Calculated properties

## cubic Cu [Fm-3m, no. 225], cleavage fracture on a (100) plane decorated with Te_Cu substitutional defects, Γ_Te = 3.92 nm⁻² (1 per 4 primitive 2D cells), cell charge q = 0, cleaved between atomic planes spaced by 1.79 Å
DFT-r2SCAN results
remark: this method missed its lab check
change in relaxed work of separation per Te atom (bulk-to-surface segregation energy, negative if embrittling): -2.71 eV
relative change in relaxed work of separation with respect to the pure crystal: -48.9 %